- Sc2TiMgN (P4/mmm): DFT-r2SCAN lattice constant a 4.489 Å, lattice constant c 4.214 Å, density 3.443 g/cc, nearest-neighbor distance averaged over all atoms 2.356 Å, mean bond length at the Mg site for 12-fold coordination 3.111 Å
- PbS₂ (Fd3̄m, #227): HSE12s calculated energy band gap 1.0 eV
- In₄AsP₃ (Pm3̄m, #221), ε_[110] = +2%, uniaxial: DFT-r2SCAN (remark: without LO-TO splitting) highest Γ-point phonon frequency 248 cm^-1
- W₂Zr₂S₇Se (P3m1, #156): rVV10 heat of formation -1.1 eV/atom
- AuCdAlTe₃ (Cm, #8): DFT-PBEsol (remark: without LO-TO splitting) highest Γ-point phonon frequency 316 cm^-1
- Zr₃Pd₄As₄ (I4̄2m, #121): DFT-PBEsol heat of formation -0.7 eV/atom
- TaZrMo₄ (F4̄3m, #216), in the HfZrMo₄ lattice: MACE-MPA-0 (machine-learned potential) (remark: without LO-TO splitting) highest Γ-point phonon frequency 207 cm^-1
- CuGaW₂O₆ (R3, #146), +0.8% (0001) biaxial strain: r²SCAN+SOC density of electronic states g(E) within roughly 0.2 eV on either side of the Fermi level 0.526 states/eV per atom, strain-induced change in total energy 1.301 meV per atom, mean biaxial stress (tension positive) 2.333 GPa